First-principles data

Task: estimate the DFT (PBEsol) result for the (11-20) Ga2AlSbAs2 surface [P3m1, trigonal] (8.2 Å film).
Answer: mean nearest-neighbour distance 2.471 Å, film thickness t from the outermost nuclear positions 7.181 Å and shortest interatomic distance 2.425 Å

Q: What does r2SCAN meta-GGA give for the (11-20) Ti3AlN4 surface [P3m1, trigonal] (8.0 Å film) (remark: doubtful: the cell isn't fully relaxed)?
A: The E_vac − E_F is 3.42 eV.

Q: What does DFT-LDA give for the (101) β-Sn surface [I41/amd, tetragonal] (17.0 Å film)?
A: The electronic DOS in a window of about ±0.2 eV centered on the Fermi energy is 0.496 states/eV per atom.

Task: estimate the PET-OMAD-S (machine-learned potential) result for PbSnSSe [R3m].
Answer: isotropic shear modulus μ (Hill approximation) 24.63 GPa, Hill Young's modulus E_H 63.93 GPa, single-crystal elastic constant C11 85.38 GPa, single-crystal elastic constant C12 29.83 GPa, single-crystal elastic constant C13 44.01 GPa and single-crystal elastic constant C33 67.30 GPa